Simulation summary

Compound & Space group & Method & Remark & Energy of mixing from YSc3In2N6 and YSc3In2P6 in the C2/m structure [meV/atom] \\
\hline
In2N3P3Sc3Y & C2/m & LAK & doubtful: it includes the strain energy of another functional's geometry & 206.9 \\